Simulation summary

CuAu-ordered GaInP$_{2}$ (P$\bar{4}$m2)
functional: GGA-PBE
hole conductivity effective mass (directional harmonic mean): 0.146 mₑ

Sr2OI2 (Cmmm)
functional: WC
remark: doubtful
hole conductivity effective mass (directional harmonic mean): 0.508 mₑ

HfSnS4 (P-3m1)
functional: r2SCAN+rVV10
hole conductivity effective mass (directional harmonic mean): 0.720 mₑ

2H-CuInO2 (P63/mmc), -1.6% biaxial strain in the (11-20) plane
functional: GGA-PBEsol
remark: doubtful
hole conductivity effective mass (directional harmonic mean): 2.371 mₑ

Hf$_{2}$SrBaO$_{6}$ (P4/mmm), (110) biaxial strain, ε$_{∥}$ = +1.6%, ε$_{⊥}$ = 0
functional: GGA-PBEsol
remark: doubtful
hole conductivity effective mass (directional harmonic mean): 1.321 mₑ

NbScLi$_{4}$N$_{4}$ (P2/m)
functional: r²SCAN
hole conductivity effective mass (directional harmonic mean): 0.484 mₑ

BiTiBaKO$_{6}$ (F$\bar{4}$3m), under 12 GPa pressure
functional: GGA-PBE
remark: doubtful
hole conductivity effective mass (directional harmonic mean): 1.219 mₑ

pseudocubic In$_{2}$CdSe$_{4}$, biaxially strained by +0.5% in the (001) plane
functional: GGA-PBEsol
hole conductivity effective mass (directional harmonic mean): 0.773 mₑ
total energy per atom referenced to zero strain: 0.190 meV per atom
average in-plane stress (tensile positive): 0.252 GPa

SnZnCs$_{6}$S$_{6}$ (Cm), biaxially strained by +2.4% in the (100) plane
functional: GGA-PBEsol
remark: doubtful
hole conductivity effective mass (directional harmonic mean): 8.486 mₑ

B$_{3}$NP$_{2}$ (P3m1), +0.75% uniaxial strain parallel to [11$\bar{2}$0]
functional: GGA-PBE
hole conductivity effective mass (directional harmonic mean): 0.354 mₑ
total energy per atom referenced to zero strain: 0.505 meV per atom
tension-positive uniaxial stress: 2.309 GPa

GaBO$_{2}$S (Ima2)
functional: AM05
hole conductivity effective mass (directional harmonic mean): 3.178 mₑ

AgGaSeS (I212121)
functional: LDA
hole conductivity effective mass (directional harmonic mean): 0.197 mₑ

tetragonal BiOBr (P4/nmm), (001) biaxial strain, ε$_{∥}$ = +2.4%, ε$_{⊥}$ = 0
functional: r²SCAN
hole conductivity effective mass (directional harmonic mean): 1.181 mₑ

Sn4Se5S3 (Cm), -2% biaxial strain in the (010) plane
functional: r²SCAN
hole conductivity effective mass (directional harmonic mean): 0.681 mₑ
total energy per atom referenced to zero strain: 6.239 meV per atom
average in-plane stress (tensile positive): -1.889 GPa

BiNaS$_{2}$ (I4$_{1}$/amd), (001) biaxial strain, ε$_{∥}$ = +3%, ε$_{⊥}$ = 0
functional: rVV10
hole conductivity effective mass (directional harmonic mean): 0.202 mₑ

Al$_{3}$As$_{2}$Sb (I$\bar{4}$m2)
functional: r²SCAN
hole conductivity effective mass (directional harmonic mean): 0.245 mₑ